LiBiTe<sub>2</sub> (R-3m, #166) by HSE06 -> calculated E<sub>g</sub> 1.59 eV
Ba<sub>24</sub>BiSc<sub>23</sub>O<sub>60</sub> (Pm, #6) by HSE06 -> calculated E<sub>g</sub> 3.65 eV
GaSiO<sub>3</sub> (P-31m, #162) by DD-RSH-CAM with spin-orbit coupling -> calculated E<sub>g</sub> 7.10 eV
Sc5AsTe5 (C2/m) by r2SCAN -> calculated E<sub>g</sub> 0.00 eV
NaYTe<sub>2</sub> (R-3m, #166) by evGW0 -> calculated E<sub>g</sub> 2.60 eV
orthorhombic SrSnO<sub>3</sub> (Pnma, #62) by HSE06 -> calculated E<sub>g</sub> 3.53 eV [experimental value: band gap 3.93 eV]
Ca<sub>2</sub>Zn<sub>2</sub>As<sub>3</sub> (C2/m, #12) by HSE06 -> calculated E<sub>g</sub> 0.81 eV
RaSi<sub>4</sub>O<sub>9</sub> (P321, #150) by HSE06 -> calculated E<sub>g</sub> 6.26 eV